1. CdPb$_{2}$Te$_{3}$ (P$\bar{3}$m1): r²SCAN (remark: doubtful: the gap is so narrow that the bands may be inverted) effective mass of electrons 0.18 m0